Calculated properties

HSE06 ΔSCF on r²SCAN+rVV10 geometries run on F-covered AlN(0001) (3 F per 4 topmost Al), surface Al atom (bonded to F and 3 N; 1.8 Å below the adsorbate-free surface's top heavy atom; Al-F 1.66 Å, Al-N 1.87 to 1.90 Å; one of 2 alike) beside intact adsorbed AlCl3, coverage 1.00 per nm² (remark: its lab check passed, but had no case like this; the slab has an unscreened polarization field; partly dissociated, with a bond stretched by over 18%; the slab's own field lowers the top's lines by roughly 0.55 eV against the substrate's; its calibration, in a metal, may not carry over; at best metastable, as a reacted form is lower; a bond of the surface opens) finished: Al 2p3/2 binding energy (referenced to the vacuum level of the adsorbate-free surface, calibrated to one measured line) = 79.58 eV
HSE06 ΔSCF on r²SCAN+rVV10 geometries run on bare a-Al2O3 surface, surface Al atom (bonded to 5 O, and to O of the adsorbate; 0.9 Å below the adsorbate-free surface's top heavy atom) beside intact adsorbed acetylacetone (enol), coverage 0.90 per nm² (remark: one small patch, and a learned potential made the glass; its calibration, in a metal, may not carry over; at best metastable, as a reacted form is lower) finished: Al 2p3/2 binding energy (referenced to the vacuum level of the adsorbate-free surface, calibrated to one measured line) = 80.20 eV